triclinic Cu$_3$AgAl$_3$ (space group P1) was studied in SOGGA, where its cell volume per atom equals 13.5 Å3/atom.
cubic Mn$_3$Ge (space group Pm$\bar{3}$n) was studied in HSEsol (remark: doubtful), where its cell volume per atom equals 15.5 Å3/atom.
Within vdW-DF2, tetragonal RuPt$_8$ (space group I4/mmm) (remark: doubtful: the cells may be in different spin or electronic states, so their differences needn't come from the stated change) is found to have a cell volume per atom of 17.1 Å3/atom.
Within MACE-MPA-0 (machine-learned potential), tetragonal V$_2$Ni$_{10}$AsP (space group I4/mmm) is found to have a cell volume per atom of 12.0 Å3/atom.